Pb₅S₂SeTe₂ in I4mm, no. 107 by DFT (r2SCAN) -> volume 31.2 Å³/atom
calcium selenide (CaSe) in P6₃/mmc, no. 194 by OFR2 -> volume 25.7 Å³/atom
CoTaW₂ in Fm3̄m, no. 225 by DFT-PBEsol (remark: not the ground state) -> volume 14.9 Å³/atom
PtTaTe₅ in Cmcm, no. 63, under biaxial strain of -3% in the (010) plane by rev-vdW-DF2 -> volume 26.9 Å³/atom
CrO₂Sr in P4/mmm, no. 123 by DFT (r2SCAN) (remark: not the ground state; doubtful) -> volume 14.0 Å³/atom
Mo₄Nb₂W in Fmm2, no. 42 by DFT-PBEsol -> volume 15.9 Å³/atom
Mo₄Ti₃ in I4/mmm, no. 139 by r2SCAN+D3(BJ)-ATM+SOC -> volume 15.8 Å³/atom
Ca₂MnO₃ in Immm, no. 71, +2.4% strain applied along the [010] axis by PET-OMat-S (machine-learned potential) -> volume 13.4 Å³/atom